H atom in an interstitial position near the boundary between orthorhombic Hf0.5Zr0.5O2(100) and amorphous SiO2, 4.1 Å into the orthorhombic Hf0.5Zr0.5O2 from interface 2, bonded to 1 O at charge +1, bonded to 1 Hf + 2 Zr at charge -1 | r2SCAN (remark: one site in one model; one charge is only metastable; the H stays a proton, with its electrons on the stack's own atoms; its depth differs with its charge; the same calculation in HSE06 missed its lab check) | ε(+1/0) − E_VBM (orthorhombic Hf0.5Zr0.5O2) 4.97 eV